{"compound": "stannite Cu2CdSnTe4", "system": "Al substituting for Sn", "method": "r2SCAN+rVV10 with HSE06 band edges", "transition level above valence band (0/-1) [eV]": 0.04, "transition level below conduction band (0/-1) [eV]": 0.67}
{"compound": "CaAgP", "space_group": "P-62m", "system": "P vacancy, position 1a, x/a = 0, y/b = 0, z/c = 0", "method": "HSE", "transition level above valence band (+1/0) [eV]": 0.15, "transition level below conduction band (+1/0) [eV]": 0.00}
{"compound": "B-Ta2O5", "space_group": "C2/c", "system": "interstitial Na", "method": "HSE", "remark": "further charges may be stable", "transition level above valence band (+1/0) [eV]": 4.67, "transition level below conduction band (+1/0) [eV]": 0.03}
{"compound": "Mg2InPN4", "space_group": "Pmn21", "system": "In on the Mg site", "method": "r2SCAN with HSE06 band edges", "transition level above valence band (+1/0) [eV]": 3.17, "transition level below conduction band (+1/0) [eV]": 0.05}